TASK on r2SCAN geometries gives SiGe (F-43m) with N on 0.926% of the Si sites (2.2×10²⁰ cm⁻³) (ordered alloy, periodic array of neutral dopants, at the undoped r2SCAN lattice, no spin-orbit coupling) (remark: not checked against measurements; one dopant per cell can't show mixed charge states) a number of free charge carriers in the host bands per impurity atom of 0.00.
TASK on r2SCAN geometries predicts that the P6₃mc phase of ZnO with 1.39% of its zinc atoms replaced by magnesium (5.9×10²⁰ cm⁻³) (without spin-orbit coupling, periodic arrangement of neutral dopant atoms, undoped bulk r2SCAN cell dimensions) (remark: not checked against measurements) has a number of free charge carriers in the host bands per impurity atom of 0.00.
HSE06 on r2SCAN geometries gives 4H-SiC:Ga (P63mc, [Ga] = 3.0×10²¹ cm⁻³, 6.25% of C sites) (charge-neutral periodic doping, hexagonal site bonded to 4 silicon atoms, cell fixed to the undoped r2SCAN lattice, dopant site symmetry 3m, no spin-orbit interaction) (remark: not checked against measurements; another form is close in energy, and other methods may prefer it; one dopant per cell can't show mixed charge states) a number of free charge carriers in the host bands per impurity atom of 0.00.
HSE06 on r2SCAN geometries predicts that the P6₃mc phase of ZnO with 2.08% of its zinc atoms replaced by tin (8.8×10²⁰ cm⁻³) (without spin-orbit coupling, periodic arrangement of neutral dopant atoms, undoped bulk r2SCAN cell dimensions) (remark: not checked against measurements; one dopant per cell can't show mixed charge states) has a number of free charge carriers in the host bands per impurity atom of 0.00.
r2SCAN meta-GGA predicts that Pb-substituted SiGe (F-43m, 3.12% Pb occupancy on the Ge site, 7.3×10²⁰ cm⁻³) (chemically ordered alloy, periodic neutral impurities, r2SCAN lattice of the undoped host, spin-orbit coupling neglected) (remark: not checked against measurements) has a number of free charge carriers in the host bands per impurity atom of 0.00.
LAK on r2SCAN geometries predicts that β-Ga2O3 (C2/m) with substitutional La_Ga at a concentration of 3.2×10²¹ cm⁻³ (8.33% of Ga sites) (ordered array of neutral impurities, 6 nearest-neighbor O, pure host's r2SCAN lattice, spin-orbit coupling neglected) (remark: not checked against measurements) has a number of free charge carriers in the host bands per impurity atom of 0.00.
HSE06 on r2SCAN geometries predicts that SnO2 (P42/mnm) with Hf on 4.17% of the Sn sites (1.1×10²¹ cm⁻³) (periodic array of neutral dopants, at the undoped r2SCAN lattice, no spin-orbit coupling) (remark: not checked against measurements) has a number of free charge carriers in the host bands per impurity atom of 0.00, a calculated band gap E_g of the undoped host of 2.828 eV and a calculated lowest unoccupied minus highest occupied band energy in the doped supercell over the k-point set of 2.983 eV.
TASK on r2SCAN geometries gives N-substituted GaAs (F-43m, 1.56% N occupancy on the As site, 3.4×10²⁰ cm⁻³) (without spin-orbit coupling, periodic arrangement of neutral dopant atoms, undoped bulk r2SCAN cell dimensions) (remark: not checked against measurements) a number of free charge carriers in the host bands per impurity atom of 0.00.
TASK on r2SCAN geometries gives SnO2 (P42/mnm) with Zr on 3.12% of the Sn sites (8.6×10²⁰ cm⁻³) (periodic array of neutral dopants, at the undoped r2SCAN lattice, no spin-orbit coupling) (remark: not checked against measurements) a number of free charge carriers in the host bands per impurity atom of 0.00.
LAK on r2SCAN geometries gives SnO2 (tetragonal, P42/mnm) with 3.12% Si occupancy of the Sn site (8.6×10²⁰ cm⁻³) (without spin-orbit coupling, periodic arrangement of neutral dopant atoms, undoped bulk r2SCAN cell dimensions) (remark: not checked against measurements) a number of free charge carriers in the host bands per impurity atom of 0.00.
TASK on r2SCAN geometries gives SnO2 (P42/mnm) with Mo on 3.12% of the Sn sites (8.6×10²⁰ cm⁻³) (periodic array of neutral dopants, at the undoped r2SCAN lattice, no spin-orbit coupling) (remark: not checked against measurements; one dopant per cell can't show mixed charge states) a number of free charge carriers in the host bands per impurity atom of 0.00.
r2SCAN meta-GGA predicts that SiGe (F-43m) with N on 1.56% of the Ge sites (3.7×10²⁰ cm⁻³) (ordered alloy, periodic array of neutral dopants, at the undoped r2SCAN lattice, site symmetry 3m, no spin-orbit coupling) (remark: not checked against measurements; one dopant per cell can't show mixed charge states) has a number of free charge carriers in the host bands per impurity atom of 0.00.
TASK on r2SCAN geometries predicts that In2O3:Y (Ia-3, [Y] = 9.5×10²⁰ cm⁻³, 3.12% of In sites) (ordered neutral dopants, site CN = 6 (O neighbors), undoped-host lattice (r2SCAN), site sym. 2, w/o SOC) (remark: not checked against measurements; another form is close in energy, and other methods may prefer it) has a number of free charge carriers in the host bands per impurity atom of 0.00.
HSE06 on r2SCAN geometries predicts that heavily doped InGaZnO4 (R3m) in which 3.1×10²¹ antimony atoms per cm³ replace 25% of the gallium atoms (Ga and Zn ordered into separate layers, periodic impurities in the neutral charge state, lattice vectors from r2SCAN before doping, SOC off) (remark: not checked against measurements; one dopant per cell can't show mixed charge states) has a number of free charge carriers in the host bands per impurity atom of 0.00.
r2SCAN meta-GGA predicts that Si3Ge (P-4m2) with a substitutional N concentration of 7.5×10²⁰/cm³ (2.08% of Si lattice sites) (ordered alloy, periodic array of neutral dopants, site beside 4 Si, at the undoped r2SCAN lattice, site symmetry m, no spin-orbit coupling) (remark: not checked against measurements; one dopant per cell can't show mixed charge states) has a number of free charge carriers in the host bands per impurity atom of 0.00.
r2SCAN meta-GGA predicts that 3C-SiC (space group F-43m) with 1.56% of the C atoms replaced by Al (7.6×10²⁰ cm⁻³) (without spin-orbit coupling, periodic arrangement of neutral dopant atoms, undoped bulk r2SCAN cell dimensions) (remark: not checked against measurements; one dopant per cell can't show mixed charge states) has a number of free charge carriers in the host bands per impurity atom of 0.00.